We ran PBEsol ΔSCF on r2SCAN geometries on Cu$_\text{i}$ in 4H-carborundum (4H polytype, charge +1, atom: Cu with 4 C at 1.96 to 1.97 Å and 6 Si at 2.30 Å, part of the defect) (remark: such values missed their lab check, which had only other elements; less sure, as charge may have moved towards the hole) and found that its core-level Cu 2p binding-energy shift (relative to Cu on Si's site at charge -3) is 4.59 eV.